When WN2 (Fd-3m) (+1.5% uniaxial strain along [001]) is calculated with DFT-PBE, the minimum optical phonon frequency ω_min at the Γ point (imaginary modes negative) is 78.56 1/cm.